orthorhombic ordered Ge₀.₆₂₅Si₀.₃₇₅ (space group Amm2), lead dopant on a germanium site (Pb_Ge) (site 3 of 4), substituted fraction x = 1/20; HSE06 hybrid DFT; calculated widest gap near the Fermi level: 0.619 eV; calculated gap between filled and empty levels: 0.619 eV
CrB2 (space group R-3m); r2SCAN meta-GGA; density of states within about 0.2 eV of the Fermi level: 0.364 states/eV per atom
monoclinic copper ruthenium oxide Cu₂Ru₃O₈ (space group C2/m); r²SCAN+rVV10; formation energy: -1.0 eV per atom
trigonal Rb-Li-Ac-Bi compound RbLi₂AcBi₂ (space group P3̄m1); MACE-MPA-0 (machine-learned potential); bulk modulus: 17 GPa
monoclinic Sc₄SiAsS₂ (space group P2/m); r2SCAN meta-GGA; lattice constant a: 6.558 Å; lattice constant b: 3.775 Å; lattice constant c: 6.583 Å
Pd7AuAl8 (space group Cm); r2SCAN meta-GGA; density: 7.746 g/cm³; mean distance to the nearest neighbour: 2.533 Å; lattice constant a: 12.02 Å; lattice constant b: 6.255 Å; lattice constant c: 8.919 Å; β of the conventional cell: 132.2 °
triclinic LiK₂BO₃ (space group P1), nitrogen dopant on an oxygen site (N_O) (site 3 of 3), substituted fraction x = 1/18; r2SCAN meta-GGA; calculated gap between filled and empty levels: 1.973 eV
ZrIr7 (space group Fm-3m), neutral H interstitial, 32-atom cell, Ir-rich; HSE06 hybrid DFT (remark: doubtful: it includes the strain energy of another functional's geometry); formation energy: 0.6 eV
orthorhombic Sr-Au-In-Sn compound Sr₂Au₄InSn₃ (space group C222), gallium dopant on a gold site (Ga_Au) (site 2 of 3), substituted fraction x = 1/12; r²SCAN+SOC (remark: doubtful: it includes the strain energy of another functional's geometry); substitution energy: 0.3 eV
tetragonal cadmium mercury zinc selenide Cd₂Hg₂ZnSe₅ (space group I4̄m2); HSE06 hybrid DFT; calculated band gap: 0.7 eV
triclinic Si₂Sb₂Te₃S₃ (space group P1); r²SCAN+D3(BJ); volume: 28 Å³ per atom
KCrS2 (space group P-3m1), (10-10) surface, 6.2 Å film; DFT (PBEsol); surface energy: 0.5 J/m²
IrPt3Sb8 (space group R-3); PET-MAD-S 1.6 (machine-learned potential); bulk modulus: 109 GPa
KTlCl2 (space group R3m); mBEEF; calculated smallest direct gap: 4.609 eV
tetragonal Zr-Pt-In-Ga compound Zr₈Pt₂InGa₅ (space group I4/mmm); DFT (PBEsol); bulk modulus: 123 GPa
tetragonal Si₂C (space group I4̄m2); r²SCAN+rVV10; density of states within about 0.2 eV of the Fermi level: 0.130 states/eV per atom
monoclinic SnGe₆Se₃Te₄ (space group Cm); r2SCAN meta-GGA; lattice constant a: 7.733 Å; lattice constant b: 4.125 Å; lattice constant c: 23.86 Å
monoclinic In₅N₂As₂Sb (space group Cm); r2SCAN meta-GGA; volume: 23 Å³ per atom
orthorhombic Hg₂CdS₂Se (space group Cmc2₁), arsenic dopant on a selenium site (As_Se), substituted fraction x = 1/6; HSE06 hybrid DFT (remark: doubtful: it includes the strain energy of another functional's geometry); substitution energy: 2.2 eV
trigonal strontium osmium oxide Sr₂OsO₆ (space group P3̄); r2SCAN meta-GGA; calculated widest gap near the Fermi level: 1.136 eV; calculated gap between filled and empty levels: 1.136 eV
monoclinic Ni₂Pt₈RuIrSi₈ (space group Pm); HSE06 hybrid DFT; density of states within about 0.4 eV of the Fermi level: 0.317 states/eV per atom
tetragonal potassium tantalum nitride KTaN₂ (space group I4̄2d), (110) slab, thickness t = 6.1 Å; DFT (PBEsol); surface energy: 1.8 J/m²
trigonal CdBeSSe (space group P3m1), neutral cadmium vacancy (V_Cd), supercell size: 36 atoms, reference: pure elements; DFT (PBEsol); formation energy: 1.3 eV
rhombohedral lithium lanthanum iron oxide LiLa₂FeO₆ (space group R3̄), ruthenium dopant on an iron site (Ru_Fe), substituted fraction x = 1/4; DFT (PBEsol) (remark: not the ground state); net spin moment of the cell: 11.92 μB; largest spin moment on one atom: 2.233 μB
CrFe2GaC (space group P4/mmm), neutral Ga-on-Fe antisite, 30-atom cell, from the pure elements; HSE06 hybrid DFT (remark: doubtful: it includes the strain energy of another functional's geometry); formation energy: 1.4 eV
monoclinic InTa₂Se₂S₂ (space group Cm), neutral selenium-on-indium antisite (Se_In), supercell size: 35 atoms, reference: pure elements; MACE-MPA-0 (machine-learned potential); formation energy: 0.3 eV
Ti2NiAl (space group I4/mmm), (100) surface, 6.2 Å film; r2SCAN meta-GGA; surface energy: 2.0 J/m²
L12 Pt₃Cr (space group Pm3̄m), palladium dopant on a platinum site (Pd_Pt), substituted fraction x = 1/24; PET-OMat-S (machine-learned potential); substitution energy: 0.2 eV
triclinic Ba₄Si₂Te₅S₃ (space group P1); r2SCAN meta-GGA; hole mass (harmonic mean over directions): 1.173 m_e; energy of mixing from Ba2SiS4 and Ba2SiTe4 in the Ama2 structure: -18.77 meV/atom
Ti3NbC2N2 (space group Pm), neutral Nb-on-Ti antisite (site 2 of 4), 32-atom cell; r2SCAN meta-GGA; density of states within about 0.4 eV of the Fermi level: 0.346 states/eV per atom
hexagonal Ca-In compound CaIn₃ (space group P6₃/mmc), neutral calcium vacancy (V_Ca), supercell size: 24 atoms, chemical potential limit: Ca-rich; HSE06 hybrid DFT (remark: doubtful: it includes the strain energy of another functional's geometry); formation energy: 1.8 eV
VMo2, (010) film, about 11 Å thick ({110} on the underlying cubic axes), with Nb for the outermost V; DFT (PBEsol); density of states within about 0.2 eV of the Fermi level: 0.815 states/eV per atom